Relaxed structures from a DFT study of interstitial O near the interface of SiO2 on the polar faces of Al0.25Ga0.75N

They can include metastable forms and reference structures, such as a clean host or a free molecule. Learned potentials proposed many of the starting structures, and made any amorphous part.

A periodic cell (Al20Ga59H6N75O74Si33, charge +1, net moment 1 μB), relaxed in r2SCAN:
267
Lattice="11.4786 0 0 -0.4415 11.4701 0 0.8757 -0.6175 24.9292" pbc="T T T"
N 2.301 8.847 0.423
N 8.494 7.18 0.473
N 4.63 11.076 0.547
N 9.401 4.162 0.666
N 6.244 4.904 0.727
N 3.294 5.732 0.716
N 0.158 6.457 0.689
N 5.429 7.938 0.659
N 1.882 0.438 0.834
N 7.228 1.914 0.839
N 1.036 3.407 0.823
N 10.749 9.572 0.81
N 7.788 10.331 0.819
N 10.376 1.14 0.9
N 4.137 2.713 0.927
Ga 8.033 5.414 1.231
Ga 1.917 7.049 1.229
Ga 10.287 7.726 1.199
Ga 4.106 9.315 1.164
Al 1.045 10.089 1.223
Ga 6.798 0.093 1.31
Ga 3.749 0.86 1.26
Ga 11.151 4.707 1.303
Al 5.028 6.186 1.344
Ga 7.225 8.524 1.278
Al 0.592 1.668 1.423
Ga 9.016 2.396 1.375
Ga 2.786 3.982 1.397
Al 9.487 10.865 1.407
Ga 5.917 3.18 1.47
N 1.094 10.017 3.144
N 3.733 0.872 3.245
N 8.035 5.464 3.23
N 10.271 7.739 3.185
N 7.164 8.495 3.239
N 4.129 9.249 3.169
N 6.788 0.104 3.268
N 0.626 1.666 3.292
N 8.98 2.415 3.325
N 11.168 4.699 3.256
N 5.006 6.231 3.264
N 1.976 7.037 3.259
N 9.45 10.807 3.285
N 5.917 3.221 3.389
N 2.811 4.014 3.351
Ga 1.954 0.354 3.833
Al 3.268 5.762 3.81
Ga 0.14 6.491 3.819
Al 5.429 8.008 3.83
Al 2.398 8.827 3.794
Ga 10.788 9.517 3.831
Ga 10.328 1.134 3.903
Ga 7.218 1.884 3.939
Ga 4.136 2.66 3.903
Ga 1.024 3.449 3.913
Ga 9.389 4.217 3.897
Al 6.324 4.987 3.897
Ga 8.518 7.237 3.875
Ga 7.668 10.288 3.887
Ga 4.588 11.045 3.873
O 3.203 5.798 5.727
N 2.436 8.834 5.691
N 1.947 0.382 5.783
N 10.324 1.12 5.843
N 4.131 2.672 5.849
N 9.441 4.224 5.848
N 6.308 4.99 5.806
N 0.198 6.455 5.807
N 8.536 7.255 5.838
N 5.409 8.027 5.76
N 10.786 9.517 5.788
N 4.622 11.04 5.842
N 7.199 1.856 5.879
N 0.996 3.471 5.854
N 7.63 10.318 5.852
Al 1.916 7.1 6.178
Ga 8.988 2.404 6.442
Al 11.176 4.712 6.44
Al 4.162 9.299 6.413
Ga 1.056 10.08 6.416
Ga 9.441 10.785 6.437
Al 6.783 0.105 6.465
Ga 3.712 0.842 6.453
Ga 0.61 1.63 6.461
Ga 5.914 3.191 6.485
Ga 2.759 3.853 6.467
Ga 8.097 5.472 6.51
Ga 5.106 6.294 6.548
Ga 10.322 7.754 6.458
Ga 7.196 8.525 6.488
N 2.071 7.429 7.979
N 11.129 4.616 8.318
N 4.265 9.303 8.324
N 6.796 0.122 8.362
N 3.693 0.867 8.41
N 0.643 1.611 8.401
N 8.978 2.362 8.36
N 5.882 3.225 8.438
N 2.841 3.822 8.363
N 10.29 7.762 8.408
N 1.032 10.212 8.376
N 9.451 10.754 8.373
N 8.043 5.443 8.463
N 5.047 6.228 8.505
N 7.13 8.475 8.452
Al 4.158 2.614 8.949
Ga 2.453 9.05 8.89
Ga 10.316 1.091 8.976
Ga 7.227 1.902 9.032
Ga 9.385 4.118 9.034
N 1.853 6.533 8.975
Ga 7.673 10.282 9.004
Ga 4.618 11.078 9.037
Al 1.955 0.431 9.053
Ga 1.016 3.4 9.053
Ga 11.367 6.336 9.092
Ga 8.5 7.25 9.119
Ga 10.799 9.541 9.09
Al 6.354 4.937 9.155
Ga 3.424 5.426 9.213
Al 5.415 8.022 9.166
N 4.098 2.721 10.779
N 2.376 8.728 10.766
N 10.308 1.11 10.877
N 9.431 4.087 10.941
Al 1.883 6.933 10.884
N 7.703 10.285 10.918
N 2.003 0.398 10.999
N 7.263 1.908 10.977
N 0.994 3.314 10.987
N 11.556 6.476 10.979
N 4.546 11.022 11.021
N 6.327 4.927 11.106
N 3.245 5.657 11.136
N 8.524 7.242 11.053
N 5.334 8.067 11.142
N 10.841 9.568 11.085
Ga 6.807 0.106 11.535
Ga 3.818 1 11.537
Al 0.556 1.533 11.573
Al 9.027 2.353 11.573
Ga 5.83 3.075 11.595
Ga 11.191 4.649 11.598
Al 3.933 9.324 11.649
Ga 1.195 10.043 11.586
Ga 9.445 10.823 11.561
Ga 2.743 3.851 11.735
Ga 8.172 5.403 11.681
Ga 7.21 8.538 11.691
Ga 10.31 7.746 11.817
Ga 4.99 6.205 11.867
O 5.072 1.974 13.04
O 2.654 9.706 13.081
O 11.72 0.925 13.18
H 2.738 3.565 13.226
O 6.966 -0.048 13.302
O 9.329 2.115 13.26
O 11.41 5.048 13.337
H 10.424 7.917 13.331
O 8.72 5.252 13.387
O 7.507 8.911 13.455
O 5.049 6.047 13.682
O 9.095 11.017 13.743
Si 10.31 1.061 13.976
Si 7.5 10.401 14.052
Si 10.09 5.201 14.235
O 3.304 7.703 14.642
Si 5.208 2.272 14.66
Si 2.996 9.275 14.675
O 6.384 3.414 14.777
O 4.367 10.09 14.866
Si 4.156 6.359 14.992
O 3.73 2.702 15.155
O 3.012 5.22 15.225
O 10.111 6.523 15.204
O 10.12 3.966 15.269
O 10.646 1.434 15.508
O 5.632 1.021 15.575
O 6.903 10.452 15.566
O 1.149 3.24 15.701
Si 2.69 3.747 15.824
O 1.874 9.552 15.804
Si 5.359 10.914 15.848
O 7.756 5.574 15.905
Si 11.068 2.933 16.04
Si 7.119 4.063 16.086
Si 8.95 6.652 16.306
O 5.036 6.586 16.372
O 8.633 8.251 16.518
O 10.909 9.655 16.635
O 8.12 2.99 16.766
O 5.915 4.266 17.157
Si 0.956 9.397 17.152
Si 9.465 9.384 17.347
O 4.847 10.551 17.329
O 2.994 3.787 17.388
O 10.621 3.029 17.604
O 8.604 10.735 17.625
Si 5.581 5.758 17.692
O 9.464 6.171 17.766
O 1.067 7.937 17.896
Si 9.061 2.948 18.099
O 1.42 10.537 18.231
O 6.915 6.269 18.513
Si 3.118 4.61 18.75
O 4.382 5.629 18.758
O 9.874 8.9 18.844
Si 5.346 -0.455 18.878
O 8.871 1.572 18.901
O 1.808 5.539 18.944
Si 8.424 5.767 18.943
Si 8.453 0.023 18.956
O 6.875 -0.072 19.135
O 4.463 0.897 19.086
O 8.576 4.154 19.087
Si 1.373 7.063 19.254
Si 1.662 -0.376 19.756
O 3.352 3.433 19.817
O 4.426 9.738 19.774
O 2.087 1.168 19.975
O 2.602 7.799 20.002
Si 3.567 1.854 20.062
Si 9.938 9.834 20.178
O 11.162 10.881 20.172
O 8.898 6.488 20.306
O 11.575 6.886 20.259
O 8.622 10.751 20.266
Si 3.252 9.104 20.695
O 2.111 10.246 20.808
Si 10.191 7.125 21.047
O 10.048 8.716 21.322
O 4.348 1.901 21.476
O 5.8 -0.247 22.046
O 3.644 8.668 22.222
Si 5.262 1.168 22.559
O 10.128 6.461 22.564
O 6.154 8.641 23.131
O 5.343 4.171 23.238
O 1.547 7.326 23.226
O 6.463 1.939 23.344
O 11.495 4.267 23.274
O 2.751 4.712 23.341
O 10.191 1.915 23.368
O 8.788 4.117 23.364
O 7.405 6.25 23.371
O 8.218 -0.557 23.544
O 1.554 0.895 23.465
O 4.69 6.608 23.519
Si 2.697 8.391 23.52
Ga 6.033 10.382 23.478
Ga 1.183 5.586 23.648
O 8.733 8.326 23.557
O 10.351 10.347 23.595
O 4.145 0.659 23.709
Ga 7.028 3.72 23.694
Si 8.963 6.739 23.656
O 2.005 9.873 23.667
Ga 11.288 0.595 23.839
Si 10.212 3.462 23.773
Si 4.205 5.081 23.831
Si 6.161 7.239 23.805
Si 2.725 -0.037 24
Si 8.876 9.857 23.97
H 8.066 1.272 24.742
H 1.945 2.782 24.726
H 11.558 9.047 24.718
H 5.105 2.148 24.842

A periodic cell (Al20Ga59H6N75O74Si33, charge +1, net moment 1 μB), relaxed in r2SCAN:
267
Lattice="11.4786 0 0 -0.4415 11.4701 0 0.8757 -0.6175 24.9292" pbc="T T T"
N 2.277 8.823 0.429
N 8.465 7.16 0.463
N 4.601 11.048 0.56
N 9.372 4.136 0.651
N 6.218 4.88 0.726
N 3.27 5.707 0.712
N 0.132 6.434 0.681
N 5.4 7.916 0.662
N 1.859 0.406 0.843
N 7.2 1.888 0.84
N 1.018 3.376 0.815
N 10.731 9.555 0.808
N 7.763 10.309 0.818
N 10.354 1.119 0.899
N 4.111 2.685 0.935
Ga 8.009 5.391 1.218
Ga 1.891 7.023 1.227
Ga 10.257 7.708 1.179
Ga 4.076 9.288 1.179
Al 1.026 10.059 1.24
Ga 6.771 0.068 1.316
Ga 3.723 0.834 1.274
Ga 11.126 4.673 1.278
Al 5.002 6.163 1.344
Ga 7.196 8.503 1.274
Al 0.571 1.64 1.427
Ga 8.989 2.371 1.369
Ga 2.762 3.958 1.396
Al 9.463 10.843 1.403
Ga 5.891 3.155 1.471
N 11.137 4.655 3.225
N 8.008 5.438 3.213
N 10.228 7.727 3.157
N 7.129 8.478 3.232
N 4.089 9.22 3.193
N 1.078 9.979 3.165
N 6.756 0.078 3.274
N 3.706 0.847 3.261
N 0.609 1.635 3.296
N 8.95 2.385 3.317
N 2.788 3.991 3.349
N 4.979 6.21 3.265
N 1.94 7.003 3.256
N 9.426 10.786 3.282
N 5.889 3.195 3.389
Al 3.24 5.739 3.811
Ga 0.082 6.458 3.769
Al 5.401 7.987 3.835
Al 2.365 8.774 3.828
Ga 10.762 9.494 3.827
Ga 1.93 0.319 3.85
Ga 10.304 1.113 3.899
Ga 7.19 1.859 3.938
Ga 4.108 2.639 3.913
Ga 1.003 3.424 3.905
Ga 9.36 4.188 3.878
Al 6.3 4.962 3.887
Ga 8.48 7.215 3.854
Ga 7.644 10.267 3.885
Ga 4.558 11.017 3.886
O 3.171 5.777 5.727
N 0.083 6.419 5.714
N 1.929 0.33 5.805
N 10.31 1.107 5.838
N 0.985 3.449 5.847
N 9.407 4.19 5.826
N 6.293 4.963 5.792
N 8.48 7.238 5.811
N 5.384 8.016 5.763
N 2.399 8.73 5.764
N 10.769 9.504 5.783
N 7.613 10.307 5.85
N 7.171 1.832 5.877
N 4.1 2.66 5.863
N 4.587 11.006 5.858
Al 1.801 6.993 6.169
Ga 8.963 2.38 6.435
Al 11.139 4.679 6.404
Ga 10.256 7.745 6.415
Al 4.127 9.263 6.439
Ga 1.045 10.019 6.447
Ga 9.427 10.775 6.433
Al 6.757 0.084 6.466
Ga 3.689 0.827 6.464
Ga 0.6 1.606 6.457
Ga 5.893 3.172 6.483
Ga 2.741 3.873 6.474
Ga 8.083 5.451 6.493
Ga 5.133 6.283 6.545
Ga 7.171 8.521 6.486
N 1.442 6.815 7.966
N 11.119 4.589 8.284
N 4.238 9.287 8.347
N 6.781 0.115 8.362
N 3.678 0.885 8.42
N 0.663 1.589 8.399
N 8.967 2.352 8.352
N 5.875 3.222 8.435
N 2.839 3.939 8.379
N 8.064 5.431 8.444
N 10.161 7.81 8.36
N 7.11 8.502 8.446
N 1.082 10.09 8.413
N 9.457 10.769 8.368
N 5.173 6.234 8.491
Al 4.135 2.653 8.95
Ga 11.309 6.393 8.917
Ga 10.318 1.098 8.971
Ga 7.217 1.896 9.028
Ga 1.022 3.408 9.038
Ga 9.393 4.11 9.017
N 2.339 7.026 8.963
Ga 2.506 8.975 9.049
Ga 7.677 10.29 9
Ga 4.604 11.084 9.043
Al 1.959 0.387 9.058
Al 6.396 4.921 9.149
Ga 8.454 7.254 9.103
Ga 10.78 9.529 9.084
Ga 3.537 5.534 9.207
Al 5.429 8.033 9.179
N 4.099 2.737 10.78
N 0.133 6.491 10.79
N 10.315 1.125 10.87
N 9.442 4.102 10.922
Al 1.919 6.961 10.877
N 2.384 8.774 10.94
N 7.71 10.296 10.914
N 2.005 0.413 11.001
N 7.27 1.921 10.973
N 1.003 3.329 10.968
N 8.536 7.247 11.036
N 4.554 11.043 11.026
N 6.341 4.934 11.101
N 3.268 5.675 11.127
N 10.843 9.589 11.077
N 5.347 8.091 11.162
Ga 6.817 0.121 11.531
Ga 3.822 1.018 11.54
Ga 11.211 4.695 11.513
Al 0.562 1.558 11.559
Al 9.037 2.373 11.564
Ga 5.836 3.086 11.591
Ga 1.183 10.089 11.646
Ga 9.448 10.838 11.553
Ga 2.751 3.875 11.719
Ga 8.183 5.412 11.671
Ga 10.356 7.736 11.731
Ga 7.234 8.547 11.696
Al 3.962 9.374 11.743
Ga 5.011 6.222 11.874
O 5.084 1.981 13.036
O 11.735 0.949 13.169
H 2.732 3.591 13.213
O 11.403 5.154 13.244
H 10.539 7.838 13.245
O 2.713 9.836 13.172
O 6.966 -0.067 13.297
O 9.332 2.132 13.25
O 8.714 5.257 13.379
O 7.552 8.917 13.459
O 5.069 6.06 13.686
O 9.116 11.038 13.721
Si 10.323 1.085 13.963
Si 7.531 10.411 14.047
Si 10.108 5.245 14.188
O 3.302 7.716 14.615
Si 5.233 2.277 14.656
Si 3.04 9.299 14.724
O 6.412 3.417 14.762
Si 4.165 6.383 14.986
O 4.453 10.026 14.951
O 3.764 2.721 15.162
O 10.184 4.002 15.211
O 3.029 5.238 15.226
O 10.119 6.558 15.171
O 10.658 1.461 15.494
O 5.647 1.019 15.564
O 6.973 10.492 15.571
O 1.183 3.245 15.68
Si 2.717 3.763 15.823
O 7.776 5.599 15.889
O 1.921 9.562 15.856
Si 5.425 10.924 15.879
Si 11.097 2.961 16.011
Si 7.142 4.087 16.063
Si 8.972 6.677 16.289
O 5.045 6.618 16.364
O 8.661 8.274 16.524
O 8.152 3.02 16.742
O 10.934 9.678 16.657
O 5.933 4.291 17.13
Si 0.978 9.406 17.183
O 2.997 3.809 17.392
Si 9.487 9.403 17.363
O 4.945 10.587 17.373
O 10.647 3.072 17.573
Si 5.601 5.781 17.675
O 9.489 6.185 17.745
O 8.614 10.745 17.652
O 1.073 7.94 17.915
Si 9.091 2.974 18.077
O 1.445 10.54 18.265
O 6.937 6.289 18.491
O 4.408 5.647 18.748
Si 3.145 4.627 18.754
Si 5.396 -0.435 18.925
O 8.916 1.597 18.881
Si 8.445 5.785 18.921
O 9.899 8.919 18.861
Si 8.489 0.053 18.982
O 1.84 5.555 18.976
O 4.487 0.901 19.119
O 8.598 4.173 19.068
O 6.915 -0.025 19.213
Si 1.387 7.076 19.276
Si 1.695 -0.356 19.782
O 3.398 3.449 19.817
O 4.47 9.739 19.794
O 2.095 1.199 19.969
O 2.604 7.839 20.017
Si 3.581 1.869 20.074
Si 9.969 9.845 20.201
O 11.206 10.873 20.219
O 8.91 6.504 20.289
O 11.587 6.887 20.277
O 8.673 10.789 20.29
Si 3.282 9.128 20.715
O 2.176 10.303 20.835
Si 10.195 7.127 21.052
O 10.056 8.716 21.337
O 4.33 1.903 21.505
O 5.776 -0.261 22.057
O 3.647 8.668 22.242
Si 5.238 1.151 22.577
O 10.109 6.448 22.561
O 6.137 8.621 23.136
O 5.325 4.157 23.23
O 1.544 7.3 23.216
O 11.47 4.249 23.266
O 2.73 4.684 23.337
O 6.438 1.918 23.366
O 10.172 1.893 23.352
O 8.762 4.094 23.352
O 7.38 6.233 23.37
O 8.187 -0.574 23.548
O 1.536 0.87 23.47
O 4.662 6.589 23.52
O 8.709 8.311 23.549
Si 2.684 8.37 23.525
Ga 6.003 10.36 23.488
Ga 1.164 5.563 23.639
Si 8.938 6.725 23.648
O 10.324 10.332 23.6
O 4.123 0.631 23.721
Ga 7.004 3.701 23.695
O 1.977 9.846 23.668
Ga 11.267 0.577 23.838
Si 10.186 3.44 23.76
Si 4.182 5.059 23.827
Si 6.134 7.218 23.808
Si 2.702 -0.067 24.006
Si 8.848 9.841 23.97
H 8.032 1.243 24.743
H 1.935 2.739 24.719
H 11.551 9.042 24.717
H 5.081 2.116 24.85

A periodic cell (Al20Ga59H6N75O74Si33, charge -1, net moment 1 μB), relaxed in r2SCAN:
267
Lattice="11.4786 0 0 -0.4415 11.4701 0 0.8757 -0.6175 24.9292" pbc="T T T"
N 2.232 8.851 0.356
N 8.466 7.177 0.496
N 4.628 11.139 0.482
N 9.4 4.147 0.659
N 6.257 4.871 0.701
N 3.292 5.748 0.715
N 0.11 6.447 0.655
N 5.389 7.948 0.679
N 1.872 0.408 0.849
N 10.738 9.567 0.849
N 7.769 10.316 0.831
N 10.373 1.129 0.938
N 7.23 1.897 0.854
N 4.117 2.734 0.943
N 1.046 3.407 0.861
Ga 4.037 9.371 1.032
Ga 1.869 7.042 1.234
Ga 10.269 7.717 1.235
Ga 6.777 0.081 1.332
Ga 3.734 0.882 1.294
Ga 11.148 4.702 1.328
Ga 8.033 5.391 1.254
Ga 7.179 8.512 1.324
Al 1.035 10.066 1.317
Ga 9.012 2.391 1.408
Al 5.045 6.15 1.367
Al 0.598 1.666 1.463
Ga 5.908 3.162 1.486
Ga 2.788 4.026 1.475
Al 9.469 10.852 1.451
N 3.709 9.753 2.876
N 8.081 5.412 3.246
N 5.175 6.026 3.22
N 1.807 7.025 3.171
N 10.233 7.729 3.211
N 1.009 10.013 3.227
N 6.776 0.07 3.285
N 3.687 0.97 3.276
N 0.627 1.674 3.327
N 11.16 4.677 3.274
N 7.136 8.459 3.28
N 9.404 10.797 3.322
N 8.98 2.389 3.352
N 5.939 3.133 3.4
N 2.827 4.122 3.396
Ga 1.938 0.34 3.874
Ga 10.335 1.121 3.932
Ga 4.108 2.746 3.945
Ga 1.068 3.48 3.941
Ga 9.421 4.181 3.933
Al 6.394 4.861 3.922
Al 3.336 6.017 3.901
Ga 0.123 6.476 3.857
Ga 8.525 7.193 3.905
Al 2.363 8.764 3.86
Ga 10.743 9.505 3.88
Ga 7.635 10.251 3.937
Ga 4.547 11.138 3.889
Ga 7.23 1.832 3.967
Al 5.584 7.702 4.037
O 3.896 7.91 4.07
N 1.938 0.352 5.829
N 6.365 4.929 5.831
N 3.262 5.787 5.841
N 10.756 9.514 5.834
N 10.334 1.111 5.873
N 7.206 1.805 5.911
N 4.129 2.652 5.895
N 1.014 3.457 5.882
N 9.462 4.194 5.887
N 0.195 6.442 5.853
N 8.564 7.22 5.866
N 5.569 7.964 5.929
N 2.336 8.774 5.876
N 7.636 10.293 5.897
N 4.602 10.977 5.851
Ga 2.802 3.988 6.441
Al 1.931 7 6.432
Al 4.155 9.184 6.384
Al 6.767 0.056 6.484
Ga 3.705 0.83 6.463
Ga 0.632 1.639 6.467
Ga 8.991 2.384 6.464
Ga 5.916 3.156 6.496
Al 11.2 4.696 6.459
Ga 8.106 5.444 6.533
Ga 10.333 7.734 6.468
Ga 1.038 10.049 6.472
Ga 9.435 10.786 6.46
Ga 5.047 6.204 6.554
Ga 7.264 8.492 6.578
N 4.201 9.214 8.349
N 6.771 0.091 8.387
N 3.687 0.875 8.432
N 0.662 1.583 8.421
N 8.989 2.377 8.389
N 2.828 3.914 8.395
N 11.196 4.664 8.352
N 1.94 6.951 8.351
N 10.295 7.765 8.426
N 9.45 10.77 8.406
N 5.885 3.212 8.458
N 8.056 5.436 8.495
N 5.086 6.221 8.544
N 7.181 8.477 8.533
N 1.065 10.104 8.451
Al 4.131 2.668 8.936
Ga 2.398 8.765 8.892
Al 1.966 0.372 9.045
Ga 10.329 1.103 8.981
Ga 7.221 1.892 9.03
Ga 1.052 3.392 9.038
Ga 9.434 4.155 9.032
Ga 3.291 5.674 9.039
Ga 0.132 6.457 8.954
Ga 7.677 10.284 9.03
Ga 4.569 11.019 9.012
Ga 8.547 7.226 9.142
Ga 10.787 9.534 9.084
Al 6.344 4.932 9.156
Al 5.445 8 9.15
N 4.102 2.718 10.782
N 2.38 8.688 10.844
N 10.318 1.117 10.892
N 9.451 4.096 10.949
N 0.169 6.483 10.884
N 1.999 0.388 11.004
N 7.272 1.904 10.986
N 1.01 3.306 10.992
N 3.22 5.714 11.035
N 7.709 10.291 10.95
N 4.547 11.014 11.018
N 6.335 4.919 11.12
N 8.56 7.231 11.085
N 10.837 9.57 11.093
Al 1.896 6.954 11.162
N 5.361 8.073 11.158
Ga 6.802 0.108 11.536
Ga 3.81 0.987 11.482
Ga 11.218 4.668 11.531
Ga 9.451 10.829 11.541
Al 0.566 1.539 11.573
Al 9.035 2.361 11.569
Ga 5.835 3.071 11.586
Ga 1.191 10.042 11.553
Ga 2.766 3.885 11.661
Ga 8.178 5.395 11.684
Ga 7.235 8.533 11.701
Al 3.958 9.326 11.656
Ga 4.991 6.209 11.805
Ga 10.355 7.733 11.768
O 5.102 1.983 13.045
O 2.699 9.733 13.109
O 11.726 0.96 13.196
H 2.818 3.764 13.18
O 6.952 -0.07 13.311
O 9.316 2.126 13.267
O 11.399 5.12 13.278
H 10.577 7.853 13.28
O 8.701 5.239 13.406
O 7.538 8.908 13.476
O 5.005 6.04 13.638
O 9.099 11.033 13.771
Si 10.307 1.077 13.975
Si 7.514 10.405 14.056
Si 10.095 5.226 14.204
Si 5.228 2.274 14.65
O 3.291 7.699 14.65
Si 3.016 9.281 14.682
O 6.4 3.419 14.789
O 4.399 10.056 14.925
Si 4.157 6.357 14.97
O 3.75 2.711 15.151
O 3.01 5.229 15.245
O 10.109 6.545 15.188
O 10.168 3.999 15.25
O 10.64 1.454 15.512
O 5.635 1.024 15.58
O 6.931 10.469 15.579
O 1.17 3.231 15.693
Si 2.706 3.745 15.82
O 1.881 9.553 15.805
O 7.765 5.584 15.914
Si 5.387 10.921 15.867
Si 11.084 2.947 16.027
Si 7.138 4.069 16.086
O 5.061 6.576 16.342
Si 8.96 6.665 16.299
O 8.636 8.262 16.525
O 10.91 9.665 16.635
O 8.152 3.002 16.759
Si 0.96 9.402 17.147
O 5.941 4.265 17.169
O 2.999 3.783 17.388
Si 9.469 9.396 17.352
O 4.894 10.571 17.358
O 10.644 3.055 17.596
O 8.61 10.747 17.637
Si 5.599 5.764 17.677
O 9.48 6.183 17.758
O 1.057 7.944 17.896
Si 9.087 2.965 18.095
O 1.428 10.552 18.212
O 6.928 6.282 18.504
Si 3.129 4.62 18.741
O 4.391 5.644 18.733
O 9.878 8.909 18.846
Si 5.371 -0.446 18.911
O 8.901 1.587 18.897
O 1.821 5.551 18.935
Si 8.44 5.784 18.938
Si 8.474 0.04 18.972
O 4.476 0.901 19.103
O 8.595 4.17 19.078
O 6.898 -0.045 19.17
Si 1.373 7.072 19.258
Si 1.677 -0.36 19.739
O 3.374 3.447 19.81
O 4.452 9.732 19.786
O 2.087 1.191 19.942
O 2.603 7.821 19.983
Si 3.572 1.866 20.069
Si 9.958 9.838 20.185
O 11.179 10.886 20.154
O 8.909 6.507 20.299
O 11.575 6.878 20.258
O 8.648 10.764 20.275
Si 3.262 9.111 20.706
O 2.138 10.274 20.778
Si 10.2 7.123 21.071
O 10.078 8.72 21.323
O 4.328 1.908 21.486
O 5.774 -0.243 22.035
O 3.61 8.657 22.226
Si 5.237 1.165 22.576
O 10.11 6.455 22.573
O 5.327 4.149 23.25
O 11.478 4.252 23.236
O 1.483 7.33 23.169
O 6.14 8.656 23.161
O 6.458 1.921 23.331
O 8.78 4.09 23.332
O 2.743 4.741 23.334
O 10.189 1.897 23.366
O 7.4 6.261 23.388
O 8.245 -0.563 23.506
O 1.54 0.92 23.504
O 4.704 6.595 23.495
O 8.744 8.328 23.547
Si 2.615 8.406 23.512
Ga 6.049 10.416 23.473
Ga 1.155 5.583 23.646
O 1.949 9.904 23.592
O 10.358 10.341 23.622
O 4.115 0.666 23.708
Ga 7.02 3.7 23.71
Si 8.955 6.744 23.685
Si 10.204 3.448 23.768
Si 4.201 5.082 23.848
Si 6.15 7.244 23.824
Ga 11.281 0.591 23.892
Si 2.701 -0.041 24.02
Si 8.88 9.852 23.99
H 8.081 1.254 24.758
H 1.971 2.779 24.766
H 11.559 9.048 24.758
H 5.057 2.187 24.859
